Calculated properties

Mg₈N₄H₃F (space group R3̄m, #166) by optB88-vdW → calculated bandgap 0.86 eV
B₂CS (110) (space group I4̄2d, #122), 10.2 Å slab by r²SCAN → calculated bandgap 1.02 eV